compound & system & theory & remark & E_slab+ads − E_slab − E_ads,free [eV] \\
\hline
GaEt3 adsorbed on aminated monoclinic HfO2(001), with 3.8 bridging NH2 and 3.8 bridging OH per nm² & molecular adsorption, coverage 0.95 nm⁻² & HSE06-D3//r²SCAN+rVV10 & not checked against measurements; the surface is metastable, as it has a lower form & -1.39 \\
PH3 adsorbed on hydroxylated monoclinic ZrO2(001), with 7.5 bridging OH per nm² & coverage 0.93 per nm², intact & HSE06-D3//r²SCAN+rVV10 & not checked against measurements & -0.60 \\